Calculated properties

- intermetallic LaPdBi₂ (space group P4/nmm): WC average DOS within approximately ±0.2 eV of the Fermi level 0.654 states/eV per atom
- intermetallic HfCu₂ (space group I4/mmm): HSE average DOS within approximately ±0.2 eV of the Fermi level 0.228 states/eV per atom, average vF 3.729 10⁵ m/s
- cobalt aluminide (space group P4/mmm): GGA-PBEsol average DOS within approximately ±0.2 eV of the Fermi level 0.470 states/eV per atom, average vF 2.933 10⁵ m/s, free-carrier plasma energy averaged over all directions 4.029 eV, direction-averaged ρλ 17.06 10⁻¹⁶ Ω m², in-plane Drude plasma frequency 4.018 eV, basal-plane ρλ 17.22 10⁻¹⁶ Ω m²
- calcium chromium manganese phosphide CaCrMnP₂ (space group I4̄m2), under biaxial strain of +1.5% in the (100) plane: SCAN+rVV10 average DOS within approximately ±0.2 eV of the Fermi level 0.470 states/eV per atom, electron spin polarization in an energy window around EF -28.53 %, largest local magnetic moment (spin contribution) 2.100 μ_B
- NbVMo2 (space group Imm2): r²SCAN average DOS within approximately ±0.2 eV of the Fermi level 0.648 states/eV per atom, average vF 5.528 10⁵ m/s, free-carrier plasma energy averaged over all directions 6.611 eV, direction-averaged ρλ 7.802 10⁻¹⁶ Ω m²
- InGa₂N₂As (space group P3m1), +3.6% biaxial (101̄0) strain at constant perpendicular cell length: r²SCAN average DOS within approximately ±0.2 eV of the Fermi level 0.105 states/eV per atom, ΔE vs. the undeformed cell 32.77 meV atom⁻¹, half-trace of the in-plane stress tensor (compression negative) 8.072 GPa
- HfNbSi₂C₄ (space group P3m1), under biaxial strain of -2.25% in the (0001) plane: GGA-PBEsol average DOS within approximately ±0.2 eV of the Fermi level 0.390 states/eV per atom, ΔE vs. the undeformed cell 14.46 meV atom⁻¹, half-trace of the in-plane stress tensor (compression negative) -8.492 GPa
- zirconium tungsten silicide Zr₃WSi₂ (space group Fmm2): WC average DOS within approximately ±0.2 eV of the Fermi level 0.611 states/eV per atom